r²SCAN on a learned potential's geometries run on added bromine atom in amorphous Ta2N, averaged over structural models (remark: an unconverged hop may be higher; a learned potential made the glass) finished: ⟨l⟩ along the easiest endless path = 1.5 Å